| Crystal | Symmetry | System | Method | Result |
|---|---|---|---|---|
| Hf<sub>3</sub>ZrN | Pm-3m, cubic | substitutional oxygen impurity at the nitrogen site, 1 in 8 | r²SCAN-L | average DOS within approximately ±0.4 eV of the Fermi level 0.842 states/eV per atom |
| Y<sub>5</sub>PtTe<sub>4</sub> | I4/mmm, tetragonal | - | r²SCAN+D3(BJ) | volume per atom 27.9 Å^3/atom |